| formula | symmetry | theory | remark | result |
|---|---|---|---|---|
| ZrVSb | I4/mmm, no. 139 | HSE12s | without LO-TO splitting | highest Γ-point phonon frequency 299 1/cm |
| TiAl2Si2 | P-3m1 | PET-MAD-S 1.6 (machine-learned potential) | - | V/N 16.9 Å^3/atom |
| B2 RuZr | Pm-3m, no. 221 | PET-OMat-S (machine-learned potential) | without LO-TO splitting | highest Γ-point phonon frequency 171 1/cm |
| MgZnGe2P4 | I-4, no. 82 | PET-OMat-S (machine-learned potential) | - | Voigt–Reuss–Hill shear modulus 38.94 GPa; Hill Young's modulus E_H 98.03 GPa; elastic tensor component C11 104.3 GPa; elastic tensor component C12 49.46 GPa; elastic tensor component C13 50.67 GPa; elastic tensor component C33 99.71 GPa |
| RbCl2F | P4/mmm, no. 123 | DFT (r2SCAN) | doubtful | directionally averaged hole effective mass (harmonic mean) 2.369 m_0 |
| HfVGa | Imma, no. 74 | DFT (PBEsol) | without LO-TO splitting | highest Γ-point phonon frequency 340 1/cm |
| Hf3SeS | Cmcm, no. 63 | hybrid DFT (HSE06) | - | ΔE_f -1.14 eV per atom |
| BaErB2O6 | R-3, no. 148 | DFT (PBEsol) | doubtful: the cells may be in different spin or electronic states, so their differences needn't come from the stated change; without LO-TO splitting | highest Γ-point phonon frequency 1200 1/cm |
| BaAlGaTe4 | P-42m, no. 111 | hybrid DFT (HSE06) | - | theoretical E_gap 1.73 eV |
| Li2InGaO4 | I-4, no. 82 | DFT (PBEsol) | - | ΔE_f -1.88 eV per atom |
| PtPdAgSb | F-43m, no. 216 | DFT (PBEsol) | without LO-TO splitting | highest Γ-point phonon frequency 155 1/cm |
| CsKTe | F-43m, no. 216 | DFT (r2SCAN) | - | lowest optical phonon frequency at Γ (imaginary shown as negative) 76.56 1/cm |